DFT results

With r²SCAN+rVV10, we obtain for C17H14CoN2O4 (P-1, #2) an energy above hull of 151 meV/atom, a cohesive energy of 5.26 eV/atom and a density of 1.79 g/cm³.